{"compound": "Q³ α-cristobalite SiO2(101) surface (4.9 SiOH nm⁻²)", "system": "band of the C-C stretch of CH3 bonded to C (one mode per cell) at the reacting site after the step O-SiMe3* + ZnEt2 → O-ZnEt* + SiMe3Et (earlier: SiMe3(NMe2) binds at O-H and loses NMe2 as HNMe2), 1.6 nm² cell", "method": "r²SCAN+rVV10", "remark": "not checked against measurements; the product may have lower forms", "infrared band strength per cell for out-of-plane polarisation [km/mol]": 0.0}